Computed values

## SiMe3(NHSiMe3) adsorbed on bare hexagonal La2O3(0001), molecular adsorption, coverage 0.83 nm⁻²
r²SCAN+rVV10 results
d_min(N_ads-La_surf): 3.15 angstrom
largest Si-N bond length change, adsorbed minus free molecule: 0.026 angstrom